crystal & space group & case & theory & nearest-neighbour Nb–N distance, charge state +1 [angstrom] & off-center displacement of Nb (charge state +1) [angstrom] & nearest-neighbour Nb–N distance, charge state 0 [angstrom] & off-center displacement of Nb (charge state 0) [angstrom] & nearest-neighbour Nb–N distance, charge state -1 [angstrom] & off-center displacement of Nb (charge state -1) [angstrom] \\
\hline
α-Si3N4 & P31c & Nb on Si's site, on the 6c site with 4 N neighbours at a mean 1.74 Å & r2SCAN & 1.92 & 0.10 & 1.96 & 0.15 & 2.00 & 0.29 \\